When the reaction Mo(CH2CHCH2)Cp(CO)2* → Mo(CH2CHCH)Cp(CO)2* + H* on Mo(110) precovered with 9.1 NH per nm² (cell cross-section 1.75 nm^2) is calculated with optB88-vdW//rev-vdW-DF2 (remark: the same calculation in rev-vdW-DF2 missed its lab check on clean surfaces' barriers; the layer has a lower arrangement that the search missed; the layer rearranges into a higher form than its reference, and a lower one may exist; it binds differently on the clean surface), the change in transition-state energy from the clean surface, with both energies relative to the gas is 2.52 eV.

When the splitting of surface-bound HCOOH into surface-bound COOH and one hydrogen adatom on ruthenium (0001) precovered with methylcyclopentadienyl at an areal density of 1.9 nm⁻² (cell cross-section 1.59 nm^2) is calculated with optB88-vdW//rev-vdW-DF2 (remark: the same calculation in rev-vdW-DF2 missed its lab check on clean surfaces' barriers; the clean surface's cell may differ in width), the change in transition-state energy from the clean surface, with both energies relative to the gas is -0.01 eV.

When Ir(CH₂CHCH₂)(CO)₃(ads) → Ir(CH₂CHCH)(CO)₃(ads) + H(ads) on Ir(111) at a CH₂CHCH₂ precoverage of 3.1 nm⁻² (cell cross-section 1.61 nm^2) is calculated with r2SCAN+rVV10//rev-vdW-DF2 (remark: the same calculation in rev-vdW-DF2 missed its lab check on clean surfaces' barriers; the barrier may be far too high, as the path may not begin at the reactant's lowest pose; it binds differently on the clean surface), the change in transition-state energy from the clean surface, with both energies relative to the gas is 0.97 eV.

We ran rev-vdW-DF2 on the elementary step SiH₂I₂* → SiH₂I* + I* on the Si termination of Mo₃Si(110) at 17.0 nm⁻² O precoverage (cell cross-section 1.35 nm^2) (remark: this method missed its lab check on clean surfaces' barriers; the layer has a lower arrangement that the search missed; the surface itself rearranges; counts from the reactant's rearranged layer; the top may be too high, as its layer is in a higher form than the reactant's; the search may have missed a lower arrangement of the layer; may include a further rebuilding of the surface; only an estimate, as no saddle converged; it binds differently on the clean surface) and found that its change in transition-state energy from the clean surface, with both energies relative to the gas is 1.81 eV.

When the reaction Rh(MeCp)(chd)* → Rh(chd)* + (MeCp)* on Rh(111) precovered with 7.6 O per nm² (1.57 nm² cell, chd: 1,3-cyclohexadiene) is calculated with optB88-vdW//rev-vdW-DF2 (remark: the same calculation in rev-vdW-DF2 missed its lab check on clean surfaces' barriers; the layer has a lower arrangement that the search missed; the search may have missed a lower arrangement of the layer; the clean surface's value is doubtful; it binds differently on the clean surface), the change in transition-state energy from the clean surface, with both energies relative to the gas is 0.57 eV.

When SiH₃CH₃* → SiH₂CH₃* + H* over Si-terminated tetragonal WSi₂(112) in the presence of 4.8 CH₃ per nm² (cell cross-section 1.24 nm^2) is calculated with rev-vdW-DF2 (remark: this method missed its lab check on clean surfaces' barriers; the surface itself rearranges; the layer rearranges into a higher form than its reference, and a lower one may exist; the barrier may be too low, as DFT didn't follow the whole path; DFT didn't follow the whole path; it binds differently on the clean surface), the change in transition-state energy from the clean surface, with both energies relative to the gas is 0.62 eV.

When the reaction Si3H8* + F* → SiH3SiH2SiH2* + HF* on Si-terminated IrSi(011) (axes b < a < c) precovered with 5.1 F per nm² (cell cross-section 1.57 nm^2) is calculated with RPBE//rev-vdW-DF2 (remark: the barrier may be too high, as the path starts above the reactants' lowest state; the layer rearranges into a higher form than its reference, and a lower one may exist; only an estimate, as no saddle converged; the clean surface's value is doubtful; further bonds break past the saddle), the change in transition-state energy from the clean surface, with both energies relative to the gas is 1.19 eV.

We ran RPBE//rev-vdW-DF2 on the reaction NiCl₂* + H* → NiCl* + HCl* on Si-terminated NiSi₂(111) precovered with 7.8 H per nm² (cell cross-section 1.15 nm^2) (remark: the layer rearranges into a higher form than its reference, and a lower one may exist) and found that its change in transition-state energy from the clean surface, with both energies relative to the gas is 0.64 eV.

We ran RPBE//rev-vdW-DF2 on the reaction Ti(CH3)Cl3* + H* → TiCl3* + CH4* on Si-terminated C54-TiSi2(111) precovered with 17.6 H per nm² (1.36 nm² cell) (remark: the layer has a lower arrangement that the search missed; the barrier may be far too high, as the path may not begin at the reactant's lowest pose; the surface itself rearranges; the layer rearranges into a higher form than its reference, and a lower one may exist; the search may have missed a lower arrangement of the layer; may include a further rebuilding of the surface) and found that its change in transition-state energy from the clean surface, with both energies relative to the gas is 1.07 eV.

We ran optB88-vdW//rev-vdW-DF2 on the surface step Si₂H₆* + Cl* → SiH₃SiH₂* + HCl* on Si-terminated tetragonal MoSi₂(112) with 8.1 Cl per nm² already adsorbed (cell cross-section 1.24 nm^2) (remark: the same calculation in rev-vdW-DF2 missed its lab check on clean surfaces' barriers; the layer has a lower arrangement that the search missed; the barrier may be too high, as the path starts above the reactants' lowest state; the surface itself rearranges; the layer rearranges into a higher form than its reference, and a lower one may exist; may include a further rebuilding of the surface) and found that its change in transition-state energy from the clean surface, with both energies relative to the gas is 1.86 eV.

We ran RPBE//rev-vdW-DF2 on the reaction SiH3N(CH3)2* → SiH2N(CH3)2* + H* on Si-terminated PtSi(011) (axes b < a < c) precovered with 3.8 CH3 per nm² (cell cross-section 1.58 nm^2) and found that its change in transition-state energy from the clean surface, with both energies relative to the gas is 0.65 eV.

When the reaction Co(tmeda)Cl2* → Co(CH3N(CH2)CH2CH2N(CH3)CH3)Cl2* + H* on Si-terminated CoSi2(111) precovered with 6.1 I per nm² (1.49 nm² cell, tmeda: tetramethylethylenediamine) is calculated with rev-vdW-DF2 (remark: this method missed its lab check on clean surfaces' barriers; the layer rearranges into a higher form than its reference, and a lower one may exist; the search may have missed a lower arrangement of the layer; the barrier may be too low, as DFT didn't follow the whole path; the clean surface was searched harder than the layer; it binds differently on the clean surface), the change in transition-state energy from the clean surface, with both energies relative to the gas is 1.55 eV.

We ran r2SCAN+rVV10//rev-vdW-DF2 on the reaction Si2Cl6* → SiCl2SiCl3* + Cl* on Ni-terminated δ-Ni2Si(100) (axes b < a < c) precovered with 3.8 Cl per nm² (cell cross-section 1.05 nm^2) (remark: the same calculation in rev-vdW-DF2 missed its lab check on clean surfaces' barriers; the layer rearranges into a higher form than its reference, and a lower one may exist; DFT didn't follow the whole path; the clean surface's value is doubtful) and found that its change in transition-state energy from the clean surface, with both energies relative to the gas is 0.08 eV.

When the reaction SiH4* → SiH3* + H* on Co/Si-terminated CoSi(100) precovered with 0.6 iPr-dad per nm² (1.56 nm² cell, iPr-dad: 1,4-diisopropyl-1,4-diazabutadiene) is calculated with rev-vdW-DF2 (remark: this method missed its lab check on clean surfaces' barriers; the saddle has no imaginary mode on a rigid slab; the saddle is mainly another motion than the bond's breaking; the clean surface's value is doubtful; the clean surface's cell may differ in width), the change in transition-state energy from the clean surface, with both energies relative to the gas is -0.12 eV.

When the reaction AlH(CH3)2* → AlH(CH3)* + CH3* on Al/Ir-terminated IrAl(110) precovered with 9.8 F per nm² (1.02 nm² cell) is calculated with optB88-vdW//rev-vdW-DF2 (remark: the same calculation in rev-vdW-DF2 missed its lab check on clean surfaces' barriers; the layer has a lower arrangement that the search missed; the saddle has no imaginary mode on a rigid slab; the surface itself rearranges; the layer rearranges into a higher form than its reference, and a lower one may exist; the search may have missed a lower arrangement of the layer; may include a further rebuilding of the surface; the clean surface was searched harder than the layer; the clean surface's value is doubtful), the change in transition-state energy from the clean surface, with both energies relative to the gas is -1.36 eV.

We ran rev-vdW-DF2 on the elementary step SiH₂Cl₂* → SiHCl₂* + H* on the Si termination of NbSi₂(101̄2) at 6.5 nm⁻² Br precoverage (cell cross-section 1.53 nm^2) (remark: this method missed its lab check on clean surfaces' barriers; the surface itself rearranges; the layer rearranges into a higher form than its reference, and a lower one may exist; it binds differently on the clean surface) and found that its change in transition-state energy from the clean surface, with both energies relative to the gas is 1.66 eV.